{"compound": "ZnAlON", "space_group": "Pmc2_1", "system": "holes", "method": "HSE06 with spin–orbit coupling", "Seebeck coefficient at 300 K (doping 1e+18 per cm³) [μV/K]": 619, "Seebeck coefficient at 300 K (doping 1e+19 per cm³) [μV/K]": 421, "Seebeck coefficient at 300 K (doping 1e+20 per cm³) [μV/K]": 226, "Seebeck coefficient at 300 K (doping 1e+21 per cm³) [μV/K]": 61}